DFT results

Crystal	Case	Method	Remark	Result
Si₀.₅Ge₀.₅(100)(2×1) with one H per dimer atom	etch step H(g) → H (on its neighbour Si), with the surface's Ge-Si parted (the first reaction of H• near the Ge-Si back bond of (*Si)2(*SiH)GeH), near the site: one Si atom starts bonded to Si at 2.35, Ge at 2.38, Ge at 2.40, Ge at 2.41 Å, 1.22 nm² cell	r²SCAN+rVV10	one random arrangement of the alloy	zero-point energy correction to the reaction energy, from separated reactants to product 0.19 eV
am-SiO₂ with 4.1 F per nm² of surface	etch step (*O)SiF3 + CF3(g) → *O• + SiF3(CF3)(g) (CF3• breaking the last Si-O back bond, from the Si side; once the site has reacted with 2 HF), at a site where one Si atom starts bonded to F at 1.56, F at 1.57, F at 1.57, O at 1.60 Å, 1.45 nm² cell	r²SCAN+rVV10	one patch of a glass that a learned potential made; one site of one small amorphous model; other bonds change too; the surface is metastable, as it has a lower form	zero-point correction to ΔEr, non-interacting reactants to non-interacting products 0.02 eV
pristine wurtzite ZnO(101̄0)	etch step (*F)(*O)3ZnF → the surface without it + ZnF2(g) (ZnF2 leaving; once the site has reacted with 2 HF), 1.34 nm² cell	r²SCAN+rVV10	-	ΔE_ZPE to the separated products -0.04 eV
Si(100)-(2×1), with one Cl on each dimer atom	etch step (*Si)2(*SiCl)SnCl + Cl(g) → Sn-Cl-Si, with the radical bridging the two atoms whose bond has parted (Cl• breaking the Sn-Si back bond, from the Sn side; Sn in place of the reacting Si atom), 1.18 nm² cell	r²SCAN+rVV10	other bonds change too; without the halogen atom's spin-orbit coupling	zero-point energy correction to the reaction energy, from separated reactants to product 0.02 eV
fluorinated bixbyite In₂O₃(111) with 10.1 F/nm²	etch step HBr(g) → Br (on 1 In) + H (on 1 O) (HBr splitting its H-Br bond, starting over In and O), 1.78 nm² cell	r²SCAN+rVV10	the surface has many forms, and lower ones may exist	zero-point energy correction to the reaction energy, from separated reactants to product 0.15 eV
β-Si₃N₄(0001) with surface group densities of 6.0 nm⁻² for NH₂ and 6.0 nm⁻² for NH	etch step (*N)2(*NH)Hf(NH2) + HCl(g) → (*N)2(*NH)HfCl + NH3(g) (HCl replacing NH2; Hf in place of the reacting Si atom; the site also has a dative bond to *NH), 1.50 nm² cell	r²SCAN+rVV10	-	ZPVE term in ΔEr (sep. reactants → sep. products) 0.11 eV
Al₂SiO₅ with an amorphous structure	reaction Al-O + H2 → Al-H + H-O of one molecule with one Al-O bond, at one 1.87 Å bond picked as typical, with the attacked Al bonded to 5 O, and the leaving O to 4 Al at angles of 84°, 123° and 138° to the bond	r²SCAN+rVV10	a learned potential made the glass; other bonds change too	ZPVE contribution to the reaction energy ΔEr (w.r.t. the gas-phase reactant and guest-free glass) 0.29 eV
MgF₂ surface with (110) orientation	ligand transfer F* + SOCl2 → Cl* + SOFCl, which hands Cl to a top Mg atom (originally bonded to 5 F), 1.58 nm² cell	r²SCAN+rVV10	the product has a lower form	zero-point correction to ΔEr, non-interacting reactants to non-interacting products 0.01 eV
Ge(001)-(2×1) with no spectator adsorbates around the reaction site	reaction GeCl3* → GeCl2* + Cl* (decomposition of an adsorbed fragment; the group's Cl moves to a surface Ge atom that is two bonds from its site, and its Ge atom bonds to a surface Ge atom that is two bonds from its site) at the two atoms of one dimer (Ge-GeCl3 and Ge-Cl), 2.56 nm² cell	r²SCAN+rVV10	a state with two lone dangling bonds may have a lower, spin-polarized form; other bonds change too	zero-point energy correction to the reaction energy 0.01 eV
clean AlN(101̄0)	etch step *Al + *NH2 + HCl(g) → *Al-Cl + NH3(g) (HCl turning NH2 into NH3; once the site has reacted with 2 HCl), 0.93 nm² cell	r²SCAN+rVV10	-	ZPVE term in ΔEr (sep. reactants → sep. products) 0.04 eV
hydroxylated monoclinic HfO2(-111), with 2.3 terminal OH and 2.3 bridging OH per nm²	reaction O-H* + SiH(NMe2)3 → O-SiH(NMe2)2* + HNMe2 (first ligand exchange), 1.31 nm² cell	r²SCAN+rVV10	other bonds change too	reaction zero-point energy change ΔZPE (infinitely separated reactants to infinitely separated products) 0.03 eV
bare cubic zinc-blende ZnS(110)	etch step (*F)(*S)(*SH)ZnF → the surface without it + ZnF2(g) (ZnF2 leaving; once the site has reacted with 2 HF), 1.22 nm² cell	r²SCAN+rVV10	-	ΔZPE for the step to the separated products -0.01 eV
I-covered W(110) (0.9 I atoms per nm² on the terrace)	etch step *W + *I → WI(g) (the W is an adatom, and takes I from the terrace), 1.13 nm² cell	r²SCAN+rVV10	the open-shell product is less sure	ΔZPE for the step to the separated products -0.04 eV
Cl-covered Ni(111) (1.2 Cl atoms per nm² on the terrace)	etch step *NiCl + *Cl → NiCl2(g) (the Ni is an adatom, and takes Cl from the terrace), 0.83 nm² cell	r²SCAN+rVV10	the open-shell product is less sure	ΔZPE for the step to the separated products -0.03 eV